According to r2SCAN, an O atom (bonded to 2 In and 2 Ga; 2.72 Å from the defect) at an O vacancy (charge +2; the missing O was bonded to 3 In; nearest metals In at 2.7 Å, In at 2.7 Å, Ga at 2.8 Å, In at 2.9 Å and In at 3.2 Å) in a-In-Ga-O (cation ratio In:Ga = 1:1) (remark: such values missed their lab check; a learned potential made the glass) has a quadrupole coupling C_Q of ¹⁷O of 3.26 MHz and a field-gradient asymmetry η of 0.26.

According to LAK on r²SCAN geometries, an O atom (bonded to 4 In; to 3 In without the defect; 2.53 Å from the defect) at an O vacancy (charge +2; the missing O was bonded to 2 In and 1 Ga; nearest metals Ga at 1.9 Å, In at 2.5 Å, In at 2.8 Å, In at 3.2 Å and In at 3.6 Å) in a-In-Ga-O (cation ratio In:Ga = 2:1) (remark: such values missed their lab check; a learned potential made the glass; includes a lasting rearrangement of the glass; the sign means little, as η is near 1) has a quadrupole coupling C_Q of ¹⁷O of 2.34 MHz.